DFT results

## (101)-oriented α-cristobalite SiO₂ with 4.9 single surface silanol groups per square nanometer, etch step (*O)3Si(OH) + H3PO4(g) → (*O)2Si(OH)(OPO(OH)2) + *OH (H3PO4 breaking the Si-O back bond), 1.63 nm² surface cell
RPBE//r2SCAN+rVV10 results
remark: r2SCAN+rVV10 missed its lab check on barriers
activation energy from the adsorbed state: 1.73 eV
relative TS energy (separated reactants = 0): 1.10 eV
E_a (reverse): -0.04 eV
overall barrier height (largest energy of any state relative to any preceding state): 1.77 eV

## Si(111), with one OH on each top Si atom, reaction O-H* + HfCl4 → O-HfCl3* + HCl (first ligand exchange), 1.15 nm² surface cell
ωB97M-V//r2SCAN+rVV10 results
remark: r2SCAN+rVV10 missed its lab check on barriers; the saddle covers only part of the step
activation energy from the adsorbed state: 0.32 eV
saddle-point energy relative to the separated reactants: -0.93 eV
ΔE‡_rev (referenced to an intermediate): 0.27 eV
overall kinetic barrier for reaction and desorption (largest cumulative climb between any state and a later one): 0.32 eV

## OH/NH-terminated β-Si₃N₄(0001) (6.0 and 6.0 nm⁻², respectively), etch step (*N)2(*NH)SiF + HF(g) + H2O(g) → (*N)(*NH)SiF2 + *NH + H2O(g) (HF breaking the Si-N back bond (to *N), with H2O as the proton's relay), 1.50 nm² surface cell
ωB97M-V//r2SCAN+rVV10 results
remark: r2SCAN+rVV10 missed its lab check on barriers; the surface is metastable, as it has a lower form
activation energy from the adsorbed state: 1.36 eV
transition-state energy vs. reactants at infinite separation: 0.29 eV
reverse barrier height referenced to the adsorbed products: 0.86 eV

## (2×1) phase of Cl-covered Ge(001), reaction P(SiH3)3(g) + Cl* → P(SiH3)2* + SiH3Cl(g) (exchange with a surface group; the two bonds swap partners) at a surface Ge atom, 2.56 nm² surface cell
rev-vdW-DF2//r2SCAN+rVV10 results
remark: not checked against measurements
activation energy from the adsorbed state: 0.65 eV
saddle-point energy relative to the separated reactants: 0.29 eV
E_b,rev referenced to the adsorbed products: 0.69 eV
overall kinetic barrier for reaction and desorption (largest cumulative climb between any state and a later one): 0.65 eV

## otherwise H-terminated Si(001)-(2×1), reaction SiH3CH3(g) → SiH3* + CH3* (dissociative adsorption) at the two atoms of one dimer (bare Ge and bare Ge), 2.36 nm² surface cell
RPBE//r2SCAN+rVV10 results
remark: r2SCAN+rVV10 missed its lab check on barriers
activation energy from the adsorbed state: 1.51 eV
saddle-point energy relative to the separated reactants: 1.70 eV
energy barrier of the reverse step: 2.66 eV
energetic span δE, max(E_j − E_i) with state j after state i: 1.70 eV